Q: What does HISS give for a defect pair of S incorporated on the O sublattice and a vacant O site ($\mathrm{S_{O}}$–$\mathrm{Va_{O}}$) in beta-Ga$_2$O$_3$ (first O site 3-coordinate by Ga, mean 1.91 Å, second O site 3-coordinate by Ga, mean 1.87 Å, spin-only moments 1 μB (charge +1) and 0 μB (charge 0), charge +1 in a higher-lying local minimum) (remark: one charge is never the lowest (negative U); such barriers missed their lab check, and real ones can be far lower)?
A: The classical capture barrier from the configuration-coordinate curves (electron capture at charge +1) is 0.29 eV and the Marcus capture barrier (electron capture at charge +1) is 0.35 eV.